Computed values

With r2SCAN on r2SCAN+rVV10 geometries, we obtain for a free-standing (110) film of 6 cation layers cut from tetragonal (P42/nmc) Hf0.5Zr0.5O2 (indexed on a 3.6 × 3.6 × 5.2 Å cell, Hf and Zr in alternate planes, with 1 × (O replaced by 2 Cl) on each face per 26 Å² cell) (remark: not checked against measurements; the film left that phase as it relaxed, and what it became depends on the search) an excess energy normalised to surface area, averaged over both sides, taking the crystal and free HCl and H₂O at 0 K as zero of 0.762 J/m^2, an energy with respect to the bulk monoclinic (P21/c) phase and isolated HCl and H₂O molecules at 0 K of 321.9 meV per cation and an abs(E_vac(top face) − E_vac(bottom face)) of 0.11 eV.

With RPBE//r2SCAN+rVV10, we obtain for the reaction Hf(hfac)2* + F* + Hhfac(g) → Hf(hfac)3* + HF(g) at a top Hf atom (originally bonded to 6 F) on (1̄11) HfF₄ (1.78 nm² cell) (remark: not checked against measurements; a state may be metastable) a ΔE_uptake of the ligand of 2.36 eV.

Calculations on an ordered monolayer of the aminosilane C16H37NSi (O-H* + R-SiMe2(NMe2) → O-SiMe2R* + HNMe2, R = dodecyl) on Si(111), with one OH on each top Si atom (2.61 molecules per nm², 1 per cell) with BEEF-vdW on rev-vdW-DF2 geometries (remark: this kind of calculation missed its lab check; such changes were mostly too negative) yield a ΔWF upon coating (vacuum-level offset, band bending not included) of -0.22 eV.

With r2SCAN molecular dynamics, we obtain for one impact of a neutral 25 eV Ar atom on monolayer of WSe2 (incident along the normal, on a line that passes 1.12 Å from Se at the top and 1.16 Å from W 1.7 Å below the top, slab at 0 K, depths below the host's highest atom, negative above it) (remark: one trajectory, not a mean) a total kinetic energy of the slab atoms after 459.4 fs of 7.73 eV.